Calculated properties

Formula & Space group & Theory & Remark & Enthalpy of formation [eV per atom] \\
\hline
Fe5Ni2PdPt2 & P4/mmm & GGA-PBEsol & - & -0.1 \\
Hf4TiSSe9 & Cm & r2SCAN+D3(BJ) & - & -1.5 \\
Ag2CdSe3SnTe & Cm & DFT-LDA & - & -0.2 \\
Hg5Mg2S7 & R-3m & SevenNet-l3i5 (machine-learned potential) & - & -0.4 \\
C2CoNi & Pm & GGA-PBEsol & - & 0.5 \\
S3SeVW & P3m1 & r2SCAN+D3(BJ) & - & -0.9 \\
La3Si2 & P4/mbm & N12 & - & -0.7 \\
Co5Ti & F-43m & LAK & doubtful: it includes the strain energy of another functional's geometry & -0.1 \\
Eu2H3Cl & P-3m1 & GGA-PBEsol & - & -1.1 \\
Zr2Ti4TaMoGe4 & I4mm & optB88-vdW & doubtful: it includes the strain energy of another functional's geometry & -0.5 \\
Bi3La6PSe2 & C2/m & GGA-PBEsol & - & -1.5 \\
Mg3HgTeSe3 & Ima2 & PET-OMat-S (machine-learned potential) & - & -0.9 \\